Simulation summary

PBE gives triclinic CdSnSiGeO₇ (No. 1) (remark: doubtful: it includes the strain energy of another functional's geometry) a CdSnGe₂O₇–CdSnSi₂O₇ mixing energy (C2 endmembers as reference) of 1.616 meV atom⁻¹.